formula & symmetry & case & method & remark & result \\
\hline
titanium aluminum tin carbide (Ti4AlSnC2) & P-6m2 & neutral Ti on the Sn site, supercell size: 32 atoms & MS2 & - & density of states within about 0.4 eV of the Fermi level 0.523 states/eV per atom \\
HfTiIr2Co2Zn2 & P-4m2 & substitutional Ta on the Ti site, 1-in-4 replacement & HISS & - & density of states within about 0.4 eV of the Fermi level 0.309 states/eV per atom \\
Sc4Ta2BC3 & P1 & - & MS-B86bl & - & density of states within about 0.4 eV of the Fermi level 0.431 states/eV per atom \\
calcium yttrium scandium telluride (Ca4Y3ScTe8) & R-3m & - & r²SCAN & - & density of states within about 0.4 eV of the Fermi level 0.484 states/eV per atom \\
Sn4Ge11Si & P3m1 & - & GGA-PBEsol & - & density of states within about 0.4 eV of the Fermi level 0.172 states/eV per atom \\
Mg6GaAl intermetallic & P4/mmm & - & r²SCAN & doubtful & density of states within about 0.4 eV of the Fermi level 0.350 states/eV per atom \\
HfTiNbMn3 intermetallic & I4/mmm & - & PBEsol+SOC & - & density of states within about 0.4 eV of the Fermi level 0.928 states/eV per atom; largest spin moment on one atom 1.551 μB; largest orbital moment on one atom, in size 0.010 μB \\
MgCu3Zn9 & P-1 & neutral Mg-on-Zn antisite (14-fold site), 26-atom cell & r²SCAN & - & density of states within about 0.4 eV of the Fermi level 0.271 states/eV per atom \\
Pt3Pd3Ge2Si & P-6 & Ga substituting for Si, 16.7% Ga & MVS & - & density of states within about 0.4 eV of the Fermi level 0.219 states/eV per atom \\
B1 InP & - & substitutional W on the In site, doped with 12.5% tungsten & r2SCAN+SOC & - & density of states within about 0.4 eV of the Fermi level 0.408 states/eV per atom \\
Hf5Te4 & I4/m & - & optB88-vdW & - & density of states within about 0.4 eV of the Fermi level 0.583 states/eV per atom \\
Ta4Nb3 & R-3m & - & AM05 & - & density of states within about 0.4 eV of the Fermi level 1.363 states/eV per atom \\
Mg3Y3PdGa2 intermetallic & P31m & neutral Y vacancy, supercell size: 27 atoms & r²SCAN & - & density of states within about 0.4 eV of the Fermi level 0.714 states/eV per atom \\
sodium lithium iron phosphide (NaLiFe2P2) & P4mm & substitutional Sb on the P site (site 2 of 2), 1-in-8 replacement & HSE & doubtful: the cells may be in different spin or electronic states, so their differences needn't come from the stated change & density of states within about 0.4 eV of the Fermi level 0.212 states/eV per atom \\
BaPt4In & F-43m & Cs substituting for Ba, 1 in 4 & r²SCAN & - & density of states within about 0.4 eV of the Fermi level 0.395 states/eV per atom \\
paramelaconite (Cu4O3) & - & substitutional Cd on the Cu site (4-fold site), 1-in-16 replacement & AM05 & - & density of states within about 0.4 eV of the Fermi level 0.448 states/eV per atom; spin polarisation near the Fermi level 0.89 %; net spin moment of the cell 0.665 μB; largest spin moment on one atom 0.153 μB \\
Sr3LaIn4 intermetallic & P4/mmm & - & HSE & - & density of states within about 0.4 eV of the Fermi level 0.458 states/eV per atom \\
Y3IrAl3SnGe & P3 & neutral Y vacancy, supercell size: 27 atoms & HSE & - & density of states within about 0.4 eV of the Fermi level 0.170 states/eV per atom \\
zirconium titanium carbide (ZrTi5C6) & P4/mmm & - & HSE & - & density of states within about 0.4 eV of the Fermi level 0.104 states/eV per atom \\
lanthanum rhodium silicide (LaRh6Si4) & P-6m2 & substitutional Ga on the Si site (8-fold site), 1-in-12 replacement & GGA-PBEsol & - & density of states within about 0.4 eV of the Fermi level 0.371 states/eV per atom \\
TaW2Mo8 intermetallic & C2/m & - & HSE & - & density of states within about 0.4 eV of the Fermi level 0.395 states/eV per atom \\
Sn3Ge8Si3 & P1 & - & r²SCAN & - & density of states within about 0.4 eV of the Fermi level 0.055 states/eV per atom \\
ZrCuAl2 & P4/mmm & neutral C interstitial, 32-atom cell & HSE & - & density of states within about 0.4 eV of the Fermi level 0.278 states/eV per atom \\
Ti2Pt2SSe7 & P3m1 & neutral Pt vacancy (site 2 of 2), 36-atom cell & r2SCAN+SOC & doubtful: the average over energy may be far from the value at the Fermi level itself, and can even change the other way & density of states within about 0.4 eV of the Fermi level 0.352 states/eV per atom \\